Within PBEsol, trigonal niobium tungsten carbide NbWC in P3m1 is found to have a Debye temperature Θ_D from the average sound velocity of 507.5 K.

monoclinic Al₅SbPAs₃ in Cm was studied in PW91 (remark: doubtful: it includes the strain energy of another functional's geometry), where its formation energy from the elements equals -0.47 eV atom⁻¹.

Within PBEsol, inverse Heusler Mn₂RuSi(110) surface in F4̄3m (8.1 Å thick) (remark: doubtful) is found to have an E_surf of 2.90 J/m2.

orthorhombic sodium bismuth sulfide NaBiS₂(010) surface in Fdd2 (8.7 Å thick) was studied in PBE, where its ionisation energy equals 4.83 eV.

Within HSE06@PBE, the (110) surface of orthorhombic tridymite (SiO₂) in C222₁ (4.4 Å thick) is found to have an ionisation energy of 9.71 eV. In experiments on SiO2 (amorphous), the ionisation energy is 9.4 eV.

Within PBE, monoclinic Sn₃SiGe₂O₁₂ in P2 is found to have a mean interatomic distance between silicon and its 4 nearest neighbouring atoms of 1.646 Å and a mean interatomic distance between germanium and its 4 nearest neighbouring atoms of 1.769 Å.

Within vdW-DF, a 2D slab of monoclinic ordered WS₁.₅Se₀.₅ in Pm (number of layers: 1) (remark: doubtful) is found to have an ionisation energy of 5.97 eV.

Within PBE, trigonal ordered W₀.₅Mo₀.₅C(101̄0) surface in P3̄m1 (10.1 Å thick) is found to have a vacuum work function of 4.55 eV.

tetragonal Hf₄CP₄(100) surface in I4/mmm (6.8 Å thick) was studied in PBEsol, where its E_surf equals 0.99 J/m2.

tetragonal CuIr intermetallic in P4/mmm was studied in PBEsol, where its density ρ equals 16.45 g/cc, its average nearest-neighbor distance equals 2.623 Å, its mean interatomic distance between iridium and its 12 nearest neighbouring atoms equals 2.633 Å and its mean interatomic distance between copper and its 12 nearest neighbouring atoms equals 2.633 Å.

orthorhombic calcium indium arsenide Ca₃In₂As₄(001) surface in Pnnm (4.3 Å thick) was studied in PET-MAD-S 1.6 (machine-learned potential), where its E_surf equals 0.79 J/m2.

The (100) surface of MoRuGe2 in P21 (14.7 Å film) was studied in PBEsol, where its average nearest-neighbor distance equals 2.466 Å, its vertical distance between the film's topmost and bottommost nuclei equals 13.79 Å and its shortest interatomic distance d_min equals 2.382 Å.

Within PBE+D3(BJ), orthorhombic Sn₃Si₂CGe₄ in Imm2 is found to have a calculated bandgap of 0.00 eV.

Within r²SCAN+D3(BJ), vanadium replacing tin in trigonal hafnium tin sulfide HfSnS₄ in P3̄m1 (1-in-4 replacement) is found to have a substitution energy E_sub of -0.57 eV.

Within r2SCAN, iodine replacing selenium (I_{Se}) in rhombohedral ordered MnS₀.₅Se₀.₅ in R3̄m (1-in-7 replacement) (remark: doubtful: it includes the strain energy of another functional's geometry) is found to have a substitution energy E_sub of 2.15 eV.

Within HSE06@PBE, orthorhombic ordered Hf₀.₅Zr₀.₅O₂(010) surface in Pmmn (3.6 Å thick) is found to have a calculated E_g^dir of 5.603 eV.